{"compound": "NiO (nickel monoxide)", "system": "sheet, -1% biaxial strain in its plane", "method": "MS2", "work function [eV]": 4.73}
{"compound": "ordered Cd0.5Zn0.5S0.5Se0.5", "space_group": "P3m1, trigonal", "system": "+1.2% biaxial strain in the (0001) plane", "method": "SevenNet-0 (machine-learned potential)", "energy relative to the unstrained cell [meV/atom]": 2.026, "mean in-plane stress, positive in tension [GPa]": 1.070}